Computed values

MACE-MPA-0 (machine-learned potential) run on L11-ordered CuAu (11-20), 12.7 Å slab finished: surface energy = 0.99 J/m²
HSE06 hybrid DFT run on InLa4Te3 (100) (I4/mmm, tetragonal), 16.0 Å slab finished: calculated band gap = 0.00 eV
HSE06 hybrid DFT run on Cr4WHf (F-43m, cubic), Ti_Cr defect, 1 out of 16 finished: electronic density of states near the Fermi level (within about 0.4 eV) = 0.501 states/eV per atom
r2SCAN meta-GGA run on In3Se3S (R-3m, rhombohedral) finished: incompressibility = 55 GPa